Simulation summary

monoclinic ThCN (space group No. 12) was studied in HSEsol, where its calculated minimum vertical band gap equals 2.848 eV.